Relaxed structures from a DFT study of interstitial H in amorphous In-Al-Zn oxide (In:Al:Zn = 3:1:2)

They can include metastable forms and reference structures, such as a clean host or a free molecule. Learned potentials proposed many of the starting structures, and made any amorphous part.

A periodic cell (Al11HIn33O88Zn22, charge -1), relaxed in r2SCAN:
155
Lattice="12.6124 0 0 0 12.6124 0 0 0 12.6124" pbc="T T T"
O 6.712 1.483 0.03
O 7.514 6.098 0.037
In 1.025 2.917 0.151
O 0.742 0.825 0.31
Al 8.646 4.739 0.274
Al 6.102 12.44 0.334
O 10.254 5.414 0.357
In 8.795 8.155 0.351
Zn 3.157 11.1 0.647
O 4.521 9.658 0.733
O 9.662 10.074 0.694
Zn 1.437 8.098 0.909
O 12.048 7.755 1.008
O 1.383 10.072 1.113
O 4.539 12.495 1.17
O 2.773 2.84 1.404
In 2.877 5.046 1.388
In 11.728 9.907 1.547
O 7.136 11.628 1.536
O 0.649 4.47 1.575
In 9.214 12.009 1.733
Zn 7.008 2.37 1.83
O 7.938 4.131 1.759
O 4.931 5.507 1.789
In 11.671 5.826 1.881
In 6.897 6.191 2.056
O 2.441 7.084 2.131
O 11.346 11.979 2.136
Zn 0.485 0.339 2.155
O 8.803 7.223 2.187
In 3.75 1.366 2.441
In 5.701 10.303 2.359
Zn 4.161 7.811 2.522
O 6.086 8.2 2.638
O 8.588 1.544 2.778
O 2.246 12.287 2.86
O 5.518 2.614 3.035
Zn 2.014 10.293 3.042
Zn 9.107 3.554 3.228
O 10.738 4.504 3.226
Zn 1.112 3.484 3.327
O 10.539 9.232 3.286
O 3.788 9.724 3.483
O 0.601 1.657 3.618
O 2.698 4.596 3.567
Al 9.319 8.057 3.618
O 0.22 10.143 3.579
In 4.799 4.711 3.764
O 0.022 6.555 3.851
Zn 11.306 11.415 4.028
O 6.783 5.752 4.065
O 9.262 11.797 4.067
Al 8.787 0.875 4.404
In 2.145 6.485 4.422
O 4.259 6.81 4.373
O 5.947 10.988 4.357
O 3.779 1.3 4.538
O 8.05 8.788 4.613
In 12.105 8.502 4.661
In 6.135 7.717 4.814
In 2.059 0.204 4.935
O 10.133 7.096 4.912
O 8.241 3.741 5.04
In 11.366 5.301 5.028
Al 4.412 10.346 5.023
Zn 7.797 10.784 4.958
In 5.675 1.872 5.122
O 10.07 1.86 5.18
O 0.314 3.853 5.29
O 1.537 8.337 5.273
In 12.139 1.861 5.436
O 7.42 0.818 5.484
O 12.351 12.311 5.462
O 5.526 4.032 5.591
Al 7.135 4.955 5.679
O 3.218 11.263 5.938
O 5.072 9.101 6.122
Al 9.335 3.116 6.235
H 1.786 8.504 6.212
O 2.439 5.623 6.354
O 7.265 6.702 6.361
O 1.524 1.624 6.492
In 9.162 8.199 6.478
O 11.192 9.208 6.479
O 10.385 4.448 6.621
Zn 11.558 11.073 6.791
In 1.772 3.75 6.899
O 8.125 10.078 6.917
O 5.479 1.874 7.259
Zn 5.174 3.986 7.553
O 7.25 4.537 7.555
O 11.664 1.686 7.671
O 8.901 2.182 7.67
In 3.32 6.898 7.721
O 10 12.024 7.67
Zn 7.166 1.185 7.804
In 6.136 9.81 7.765
O 12.413 6.558 7.911
O 2.238 8.637 7.862
O 0.62 10.928 7.891
In 0.74 0.376 8.035
In 2.817 10.631 7.971
Zn 10.66 5.676 8.137
O 5.07 5.951 8.113
Al 6.802 6.37 8.093
Al 10.126 1.047 8.237
O 9.515 7.217 8.216
Zn 3.967 1.494 8.338
O 3.425 3.406 8.282
Al 8.671 11.081 8.301
In 12.512 8.698 8.447
O 7.11 11.928 8.495
O 2.732 0.05 8.64
O 6.797 8.113 8.645
O 0.673 4.008 8.694
O 4.682 10.452 9.088
Al 0.603 5.697 9.212
In 8.254 3.926 9.37
O 2.329 6.075 9.414
O 10.342 4.254 9.465
In 11.96 2.732 9.617
O 7.539 5.939 9.742
O 9.111 10.15 9.688
O 7.274 2.064 9.789
Zn 5.565 12.137 9.787
In 8.545 8.061 9.859
O 0.374 0.812 10.049
O 10.217 1.188 9.982
O 4.549 1.105 10.272
In 3.212 4.256 10.276
O 12.38 5.839 10.733
In 2.458 0.63 10.801
O 5.245 4.264 10.82
Zn 5.74 2.431 11.032
O 4.551 7.627 10.981
O 2.208 2.654 11.065
Zn 2.683 7.133 11.123
In 6.013 6.186 11.173
O 10.113 8.093 11.324
Zn 10.19 10.199 11.284
In 8.584 1.562 11.372
Zn 10.957 4.669 11.354
In 5.385 9.479 11.427
O 2.64 11.306 11.394
O 1.24 8.313 11.532
O 6.091 11.45 11.506
O 8.617 3.639 11.554
Zn 11.984 7.533 11.55
O 7.25 8.485 11.56
Zn 1.053 10.257 11.573
In 11.655 0.442 11.739
O 11.789 2.875 11.709
O 11.877 10.921 11.81
O 2.691 5.393 12.001
O 9.705 0.379 12.564

A periodic cell (Al11HIn33O88Zn22, charge -1), relaxed in HSE06:
155
Lattice="12.6124 0 0 0 12.6124 0 0 0 12.6124" pbc="T T T"
O 6.73 1.451 0.009
O 7.45 6.066 0.036
In 1.014 2.915 0.142
O 0.659 0.868 0.327
Al 8.628 4.758 0.284
Al 6.124 12.413 0.33
O 10.221 5.477 0.359
In 8.952 8.119 0.37
O 9.766 10.059 0.682
Zn 3.166 11.148 0.684
O 4.507 9.678 0.808
Zn 1.433 8.102 0.931
O 12.046 7.734 1.006
O 1.323 10.069 1.15
O 4.59 12.509 1.208
In 2.877 5.046 1.392
O 2.705 2.832 1.491
O 7.176 11.573 1.496
O 0.649 4.474 1.551
In 11.738 9.868 1.631
In 9.249 11.992 1.694
Zn 7.014 2.367 1.822
O 7.933 4.13 1.758
O 4.925 5.458 1.798
In 11.682 5.815 1.875
In 6.858 6.207 2.045
Zn 0.474 0.343 2.15
O 2.438 7.069 2.134
O 11.351 11.951 2.147
O 8.757 7.221 2.189
In 3.783 1.379 2.444
In 5.726 10.309 2.386
Zn 4.115 7.861 2.587
O 8.607 1.539 2.739
O 6.059 8.204 2.656
O 2.252 12.295 2.838
O 5.525 2.609 3.031
Zn 1.977 10.318 3.078
Zn 9.1 3.556 3.223
O 10.735 4.506 3.201
Zn 1.16 3.444 3.29
O 10.548 9.127 3.275
O 3.762 9.735 3.486
O 0.607 1.637 3.645
O 2.698 4.606 3.574
Al 9.298 8.006 3.638
O 0.186 10.141 3.642
In 4.793 4.723 3.774
O 0.002 6.542 3.86
O 9.267 11.794 4.039
O 6.773 5.762 4.056
Zn 11.314 11.462 4.053
O 5.941 11.005 4.344
Al 8.788 0.874 4.361
In 2.124 6.463 4.432
O 4.239 6.807 4.384
O 3.793 1.311 4.53
O 8.051 8.785 4.623
In 12.08 8.476 4.686
In 6.121 7.713 4.81
In 2.055 0.257 4.907
O 10.096 7.052 4.938
O 8.236 3.759 5.039
In 11.349 5.272 5.006
Al 4.405 10.363 5.003
Zn 7.8 10.799 4.957
In 5.688 1.881 5.119
O 10.062 1.869 5.148
O 0.306 3.847 5.29
O 1.503 8.294 5.283
O 7.41 0.809 5.408
In 12.124 1.874 5.439
O 12.333 12.337 5.489
O 5.528 4.036 5.584
Al 7.127 4.97 5.678
O 3.188 11.286 5.871
O 5.078 9.115 6.077
Al 9.322 3.107 6.221
H 1.765 8.471 6.215
O 2.435 5.607 6.36
O 7.213 6.712 6.358
O 11.13 9.222 6.437
O 1.517 1.64 6.486
In 9.161 8.22 6.479
O 10.39 4.423 6.605
Zn 11.561 11.056 6.817
In 1.747 3.753 6.905
O 8.094 10.093 6.921
O 5.496 1.885 7.247
Zn 5.167 4.006 7.546
O 8.893 2.166 7.647
O 7.253 4.556 7.559
O 11.65 1.694 7.662
In 3.3 6.883 7.717
In 6.128 9.771 7.734
O 10.003 12.014 7.694
O 2.265 8.636 7.817
Zn 7.149 1.209 7.895
O 12.405 6.542 7.929
In 2.787 10.649 7.875
O 0.634 10.971 7.866
In 0.731 0.404 8.025
Zn 10.648 5.694 8.101
O 5.06 5.971 8.122
Al 6.801 6.383 8.099
Al 10.118 1.044 8.226
O 9.413 7.173 8.192
Zn 3.973 1.495 8.307
O 3.415 3.409 8.273
Al 8.662 11.082 8.311
In 12.535 8.693 8.542
O 2.715 0.068 8.611
O 7.147 11.961 8.553
O 0.699 4.001 8.724
O 6.781 8.119 8.681
O 4.642 10.525 8.887
Al 0.602 5.695 9.223
In 8.262 3.959 9.368
O 2.332 6.083 9.426
O 10.332 4.285 9.456
In 11.919 2.763 9.591
O 9.119 10.115 9.663
O 7.309 2.114 9.806
O 7.507 5.935 9.76
Zn 5.528 12.048 9.78
In 8.542 8.058 9.871
O 0.395 0.891 10.022
O 10.221 1.218 9.969
O 4.566 1.064 10.227
In 3.178 4.238 10.264
In 2.472 0.637 10.742
O 5.209 4.203 10.787
O 12.403 5.828 10.751
Zn 5.736 2.38 11.012
O 2.294 2.631 11.149
Zn 2.736 7.132 11.134
O 4.633 7.614 11.084
In 5.977 6.071 11.175
Zn 10.247 10.169 11.232
O 10.163 8.075 11.287
In 8.611 1.599 11.381
Zn 10.944 4.696 11.365
Zn 12.045 7.539 11.536
O 2.61 11.376 11.468
O 6.032 11.392 11.522
O 8.65 3.662 11.564
O 1.304 8.323 11.565
O 7.4 8.53 11.642
In 5.525 9.387 11.638
Zn 1.056 10.27 11.6
O 11.901 10.99 11.637
In 11.66 0.46 11.686
O 11.802 2.92 11.675
O 2.752 5.387 12.003
O 9.72 0.39 12.543
